DFT results

| Crystal | Theory | Remark | Result |
|---|---|---|---|
| a-Fe0.46B0.31Co0.13Hf0.1 | r²SCAN | a learned potential made the glass | volumetric mass density 8.586 g cm⁻³; average number of nearest neighbors per atom 11.8; average bond distance 2.450 Å; formation energy E_f -0.102 eV/atom |
| melt-quenched amorphous Si0.56Ca0.32Y0.12O1.62 | r²SCAN with HSE06's shift | a learned potential made the glass | computed band gap energy by the Tauc method 6.42 eV; index of refraction at 633 nm 1.658 |
| amorphous Nb59Ta41 oxide | r²SCAN with HSE06's shift | a learned potential made the glass | computed band gap energy by the Tauc method 4.29 eV; index of refraction at 633 nm 2.157 |
| amorphous Hf52Si28Ta20 oxide | r²SCAN | a learned potential made the glass | static dielectric constant ε0 12.3 |
| melt-quenched amorphous In0.66Ga0.12Zn0.12Sn0.1O1.49 | r²SCAN+rVV10 | a learned potential made the glass | volumetric mass density 6.578 g cm⁻³; E-modulus 114 GPa; mean coordination of the cations 5.40; average bond distance 2.102 Å; formation energy E_f -1.79 eV/atom |
| melt-quenched amorphous Hf0.5Mg0.5O1.5 | r²SCAN | a learned potential made the glass | static dielectric constant ε0 15.9 |
| melt-quenched amorphous Ta0.55Mg0.45O1.82 | r²SCAN | a learned potential made the glass | static dielectric constant ε0 16.5 |
| melt-quenched amorphous Ge0.39Se0.38As0.23 | r²SCAN | a learned potential made the glass | static dielectric constant ε0 17.6 |
| amorphous Al57Mg33La10 oxide | r²SCAN | a learned potential made the glass | static dielectric constant ε0 11.6 |
| amorphous Hf71Al19Sr10 oxide | r²SCAN+rVV10 | a learned potential made the glass | volumetric mass density 7.971 g cm⁻³; E-modulus 135 GPa; mean coordination of the cations 6.13; average bond distance 2.129 Å; formation energy E_f -3.62 eV/atom |
| amorphous Zn75Sn20In5 oxide | r²SCAN+rVV10 | a learned potential made the glass | volumetric mass density 5.949 g cm⁻³; E-modulus 101 GPa; mean coordination of the cations 4.60; average bond distance 2.019 Å; formation energy E_f -1.62 eV/atom |
| melt-quenched amorphous hafnium silicon lanthanum oxynitride (Hf0.67Si0.23La0.1O1.442N0.338) | r²SCAN+rVV10 | a learned potential made the glass | volumetric mass density 7.736 g cm⁻³; E-modulus 123 GPa; mean coordination of the cations 5.73; average bond distance 2.100 Å; formation energy E_f -3.15 eV/atom |
| melt-quenched amorphous Si3H2 (density 2.170 g/cm³) | r²SCAN+rVV10 | a learned potential made the glass | E-modulus 85.6 GPa; average number of nearest neighbors per atom 4.01; average bond distance 2.316 Å; formation energy E_f 0.215 eV/atom; hydrostatic stress (compression positive) 6.3 GPa |
| melt-quenched amorphous In0.53Ga0.2Zn0.18Sn0.09O1.45 | r²SCAN with HSE06's shift | a learned potential made the glass | index of refraction at 633 nm 2.081 |
| amorphous Ta58Hf42 oxide | r²SCAN with HSE06's shift | a learned potential made the glass | computed band gap energy by the Tauc method 4.72 eV; index of refraction at 633 nm 2.087 |
| melt-quenched amorphous ZrSiOx (Zr:Si = 93:7) | r²SCAN+rVV10 | a learned potential made the glass | volumetric mass density 5.318 g cm⁻³; E-modulus 137 GPa; mean coordination of the cations 6.36; average bond distance 2.107 Å; formation energy E_f -3.61 eV/atom |
| melt-quenched amorphous Si0.52La0.35Al0.13O1.76 | r²SCAN+rVV10 | a learned potential made the glass | volumetric mass density 4.113 g cm⁻³; E-modulus 79.1 GPa; mean coordination of the cations 5.20; average bond distance 2.090 Å; formation energy E_f -3.32 eV/atom |
| melt-quenched amorphous Te-As-Ge (30 at.% As and 30 at.% Ge, balance Te) | r²SCAN with HSE06's shift | a learned potential made the glass; this method failed a lab check: Tauc gap, between like materials | computed band gap energy by the Tauc method 0.639 eV |
| melt-quenched amorphous magnesium silicon oxynitride (Mg0.5Si0.5O0.947N0.368) | HSE06 | a learned potential made the glass | computed band gap including tail states 4.25 eV |
| melt-quenched amorphous Ga0.9Sn0.05Zn0.05Ox | r²SCAN | a learned potential made the glass | static dielectric constant ε0 10.8 |
| melt-quenched amorphous Zr0.93Al0.07Ox | r²SCAN with HSE06's shift | a learned potential made the glass | computed band gap energy by the Tauc method 5.05 eV; index of refraction at 633 nm 2.179 |
| melt-quenched amorphous Ta0.78Hf0.13Zr0.09Ox | r²SCAN | a learned potential made the glass | static dielectric constant ε0 20.1 |
| melt-quenched amorphous Si0.65Zn0.18Al0.17O1.74 | r²SCAN+rVV10 | a learned potential made the glass | volumetric mass density 2.755 g cm⁻³; E-modulus 74.7 GPa; mean coordination of the cations 4.02; average bond distance 1.711 Å; formation energy E_f -2.80 eV/atom |
| melt-quenched amorphous In0.35Sn0.35Ge0.3O1.82 | r²SCAN with HSE06's shift | a learned potential made the glass | computed band gap energy by the Tauc method 2.58 eV; index of refraction at 633 nm 1.989 |
| melt-quenched amorphous ZnInGaOx (Zn:In:Ga = 67:20:13) | r²SCAN | a learned potential made the glass | static dielectric constant ε0 12.9 |
| melt-quenched amorphous Sn0.45In0.29Zn0.18Ga0.08O1.64 | r²SCAN with HSE06's shift | a learned potential made the glass | index of refraction at 633 nm 2.093 |
| amorphous Si85Sr15 oxynitride with 52% N | r²SCAN | a learned potential made the glass | static dielectric constant ε0 8.19 |
| melt-quenched amorphous Te0.35Se0.29Ge0.25As0.11 | r²SCAN+rVV10 | a learned potential made the glass | volumetric mass density 4.905 g cm⁻³; E-modulus 18.5 GPa; average number of nearest neighbors per atom 2.63; average bond distance 2.531 Å; formation energy E_f -0.0372 eV/atom |
| melt-quenched amorphous Si0.65Mg0.28La0.07O1.69 | r²SCAN with HSE06's shift | a learned potential made the glass | index of refraction at 633 nm 1.574 |
| melt-quenched amorphous zirconium aluminum hafnium oxynitride (Zr0.63Al0.27Hf0.1O0.746N0.746) | r²SCAN with HSE06's shift | a learned potential made the glass | computed band gap energy by the Tauc method 3.17 eV; index of refraction at 633 nm 2.452 |
| melt-quenched amorphous Al0.5B0.5Ox | r²SCAN with HSE06's shift | a learned potential made the glass | computed band gap energy by the Tauc method 6.91 eV; index of refraction at 633 nm 1.582 |
| a-Fe0.51Co0.38Zr0.11 | r²SCAN | a learned potential made the glass | volumetric mass density 7.945 g cm⁻³; average number of nearest neighbors per atom 12.7; average bond distance 2.636 Å; formation energy E_f 0.00794 eV/atom |